Calculated properties

With scalar-relativistic r2SCAN, we obtain for a single gas-phase pair of neutral Zr and Te atoms (lowest electronic state found, classical scattering by the repulsive part of the potential, by centre-of-mass energy) (remark: not checked against measurements) a cross section for momentum transfer at an energy of 100 eV of 5.63 Å², a cross section for momentum transfer at an energy of 300 eV of 3.48 Å², a cross section for momentum transfer at an energy of 1000 eV of 1.89 Å² and a cross section for momentum transfer at an energy of 3000 eV of 1.01 Å².
With scalar-relativistic MP2, we obtain for a single gas-phase pair of neutral Mn and Sb atoms (lowest electronic state found, classical scattering by the repulsive part of the potential, by centre-of-mass energy) (remark: not checked against measurements) a cross section for momentum transfer at an energy of 100 eV of 4.52 Å² and a cross section for momentum transfer at an energy of 300 eV of 2.82 Å².
Calculations on an isolated pair of neutral Ti and Cu atoms (lowest electronic state found, classical scattering by the repulsive part of the potential, by centre-of-mass energy) with scalar-relativistic MP2 (remark: not checked against measurements; less sure, as one determinant describes the pair poorly) yield a cross section for momentum transfer at an energy of 100 eV of 3.17 Å², a cross section for momentum transfer at an energy of 300 eV of 1.93 Å², a cross section for momentum transfer at an energy of 1000 eV of 1.03 Å² and a cross section for momentum transfer at an energy of 3000 eV of 0.532 Å².
Calculations on a single gas-phase pair of neutral Sn and Cs atoms (lowest electronic state found, classical scattering by the repulsive part of the potential, by centre-of-mass energy) with scalar-relativistic LDA (remark: not checked against measurements) yield a cross section for momentum transfer at an energy of 100 eV of 6.04 Å², a cross section for momentum transfer at an energy of 300 eV of 3.77 Å², a cross section for momentum transfer at an energy of 1000 eV of 2.12 Å² and a cross section for momentum transfer at an energy of 3000 eV of 1.13 Å².
With scalar-relativistic r2SCAN, we obtain for a single gas-phase pair of neutral Ar and Mn atoms (lowest electronic state found, classical scattering by the repulsive part of the potential, by centre-of-mass energy) (remark: not checked against measurements) a cross section for momentum transfer at an energy of 100 eV of 3.21 Å², a cross section for momentum transfer at an energy of 300 eV of 1.84 Å², a cross section for momentum transfer at an energy of 1000 eV of 0.946 Å² and a cross section for momentum transfer at an energy of 3000 eV of 0.442 Å².
Calculations on an isolated pair of neutral Ar and Cu atoms (lowest electronic state found, classical scattering by the repulsive part of the potential, by centre-of-mass energy) with scalar-relativistic Hartree-Fock (remark: not checked against measurements) yield a cross section for momentum transfer at an energy of 100 eV of 3.18 Å², a cross section for momentum transfer at an energy of 300 eV of 1.86 Å², a cross section for momentum transfer at an energy of 1000 eV of 0.988 Å² and a cross section for momentum transfer at an energy of 3000 eV of 0.476 Å².
Calculations on a single gas-phase pair of neutral Rb and Re atoms (lowest electronic state found, classical scattering by the repulsive part of the potential, by centre-of-mass energy) with scalar-relativistic r2SCAN (remark: not checked against measurements) yield a cross section for momentum transfer at an energy of 100 eV of 5.05 Å², a cross section for momentum transfer at an energy of 300 eV of 3.25 Å², a cross section for momentum transfer at an energy of 1000 eV of 1.84 Å² and a cross section for momentum transfer at an energy of 3000 eV of 1.02 Å².
With scalar-relativistic PBE0, we obtain for a single gas-phase pair of neutral Cl and Ta atoms (lowest electronic state found, classical scattering by the repulsive part of the potential, by centre-of-mass energy) (remark: not checked against measurements) a cross section for momentum transfer at an energy of 100 eV of 4.14 Å², a cross section for momentum transfer at an energy of 300 eV of 2.55 Å², a cross section for momentum transfer at an energy of 1000 eV of 1.35 Å² and a cross section for momentum transfer at an energy of 3000 eV of 0.698 Å².